Calculated properties

| Formula | Space group | Theory | Net magnetic moment [μB/atom] |
|---|---|---|---|
| Sc₁₇Ir₆AsO₃₆ | P1 | r2SCANh | 0.00 |
| ordered InAs₀.₂₅P₀.₇₅ | I-42m | r2SCAN+rVV10 | 0.00 |
| PtS₂ | R-3m | r2SCAN+D4 | 0.00 |
| Sb(BF4)F4 | Cmcm | r2SCAN+rVV10 | 0.00 |